{"formula": "β1-trinickel silicide", "case": "+6.75% shear, axes [110] and [001]", "xc": "MACE-MPA-0 (machine-learned potential)", "remark": "without LO-TO splitting", "highest Γ-point phonon frequency [cm^-1]": 321}
{"formula": "ScCuAg", "sg": "I4mm", "xc": "HISS", "theoretical energy band gap [eV]": 0.00}
{"formula": "NaTlS", "sg": "P3m1", "xc": "mBJ", "theoretical energy band gap [eV]": 2.60}
{"formula": "CsHgF", "sg": "P4/nmm", "xc": "r²SCAN", "electron band mass [m₀]": 0.27}
{"formula": "Ge3Si", "sg": "P-4m2", "case": "at 4 GPa", "lab value": "Si0.25Ge0.75 (alloy, Fd-3m): electron mobility = 370 cm²/(V s) (2.9e+16 carriers per cm³)", "xc": "PBEsol on HSE06 bands with spin–orbit coupling", "remark": "doubtful", "electron mobility averaged over all directions at 300 K [cm² V⁻¹ s⁻¹]": 503.2, "in-plane (basal) electron mobility at 300 K [cm² V⁻¹ s⁻¹]": 430.1, "electron mobility μ_e in the c direction at 300 K [cm² V⁻¹ s⁻¹]": 649.3, "isotropically averaged hole mobility (T = 300 K) [cm² V⁻¹ s⁻¹]": 1837, "in-plane (ab) hole mobility at 300 K [cm² V⁻¹ s⁻¹]": 1830, "μ_h (∥ c, 300 K) [cm² V⁻¹ s⁻¹]": 1852}
{"formula": "TiTaSi", "sg": "P4/nmm", "xc": "PBEsol", "ρλ product along [001] [10⁻¹⁶ Ω m²]": 22.32}
{"formula": "SrIn2H2", "sg": "P-3m1", "xc": "HSEsol", "bulk elastic modulus [GPa]": 42}
{"formula": "WMoSi2C4", "sg": "P3m1", "case": "ε_[0001] = -1%, uniaxial", "xc": "PBEsol", "remark": "without LO-TO splitting", "highest Γ-point phonon frequency [cm^-1]": 828}